First-principles data

According to r2SCAN, an O atom (bonded to 1 Ga and 2 Zn; 2.84 Å from the defect) at an O vacancy (charge +2; the missing O was bonded to 4 Zn; nearest metals Zn at 2.2 Å, Zn at 2.6 Å, Zn at 2.8 Å, Ga at 3.1 Å and Zn at 3.3 Å) in a-GaZnO (Ga:Zn = 1:2) (remark: such values missed their lab check; a learned potential made the glass; includes a lasting rearrangement of the glass) has a quadrupole coupling C_Q of ¹⁷O of 5.18 MHz and a field-gradient asymmetry η of 0.51.

According to harmonic transition-state theory on optB88-vdW//rev-vdW-DF2, the H2O* + I* → HI* + OH* reaction on the tetragonal polymorph of MoSi2, (110) surface, Mo/Si-terminated (remark: the same calculation in rev-vdW-DF2 missed its lab check on barriers) has a log10 of the forward rate constant in s⁻¹ (200 °C, per site at unit coverages) of 3.3, a log10 of the forward rate constant in s⁻¹ (300 °C, per site at unit coverages) of 4.7, a log10 of the forward rate constant in s⁻¹ (400 °C, per site at unit coverages) of 5.7 and a log10 of the backward rate constant in s⁻¹ (300 °C, per site at unit coverages) of 11.7.

According to HISS, C replacing Si near the SiO2/4H-SiC interfaces on both polar faces (model 3) (5.8 Å into the 4H-SiC from interface 1, the Si face, (0001), of 4H-SiC against SiO2, at a site bonded to 4 C) (remark: one site in one model; shallow levels aren't counted) has a stable charge across the gap of 4H-SiC of 0.00 e.

According to HSE06 ΔSCF on r2SCAN+rVV10 geometries, a Ta atom (bonded to 5 Cl, and to O of the surface) of intact adsorbed TaCl5 on bare monoclinic ZrO2(-111) (coverage 0.75 per nm²) (remark: its lab check passed, but had no case like this; its calibration, in a metal, may not carry over; less sure for a transition metal in a compound) has a core-level Ta 4f7/2 binding energy (from the vacuum level of the adsorbate-free surface, calibrated to one measured line) of 32.03 eV.

According to RPBE//rev-vdW-DF2, HCOOH(a) → HCO(a) + OH(a) on Mo(321) precovered with 3.6 × 10¹⁴ N(CH3)2/cm² (1.11 nm² cell) (remark: only an estimate, as no saddle converged) has an activation barrier from the adsorbed reactant of 0.14 eV, a reverse activation barrier from the separately adsorbed products of 1.75 eV and an energy of the transition state less that on the clean surface, both relative to the gas of 0.57 eV.

At the r2SCAN level, decohesion between adjacent (0001) planes in hexagonal HfB2 (space group P6/mmm) (AlB2-type structure, cut between atomic planes 1.74 Å apart, with B outermost on one side and Hf on the other) (remark: r2SCAN probably overstates the clean faces' magnetism) shows a traction (at a rigid opening of 1.05 Å) of 45.2 GPa, a traction (at a rigid opening of 1.4 Å) of 35.2 GPa, a traction (at a rigid opening of 1.9 Å) of 19.8 GPa, a traction (at a rigid opening of 2.6 Å) of 7.27 GPa and a traction (at a rigid opening of 3.6 Å) of 1.37 GPa.

At the PBE0-D3(BJ)//ωB97X-D3(BJ) level, the gas-phase abstraction Nb(CH3)3Cl2 + NH2 → Nb(CH2)(CH3)2Cl2 + NH3 (remark: the same calculation in ωB97M-V missed its lab check on transition metals' reaction enthalpies; a species has a lower, rearranged form) shows a reaction enthalpy at 298 K of -43.8 kJ/mol.

At the r2SCAN level, a Ga atom (bonded to 5 O; 3.14 Å from the defect) at interstitial H (charge -1; as H on metal; nearest metals Ga at 1.5 Å, Zn at 2.3 Å, Ga at 3.1 Å, Ga at 3.2 Å and Ga at 3.2 Å) in In-Ga-Zn oxide (amorphous, 1:2:1 metal atomic ratio) (remark: not checked against measurements; a learned potential made the glass; usually not the lowest form at this charge; without the cell's charged background, about 0.2 eV higher per unit of positive charge; with the core hole its sign may differ) shows an initial-state Ga 1s binding-energy shift (relative to its element's mean in the defect-free film) of -0.38 eV and an initial-state Ga 1s binding-energy shift (relative to the same atom without the defect) of 0.07 eV.